First-principles data

formula & system & method & remark & ¹⁷O QCC (C_Q) [MHz] \\
\hline
amorphous InGaZnO4 & O atom (bonded to 1 In, 1 Ga and 2 Zn at 1.86 to 2.18 Å), defect-free, quenched sample 3 & LAK on r2SCAN geometries & such values missed their lab check; a learned potential made the glass & -1.92 \\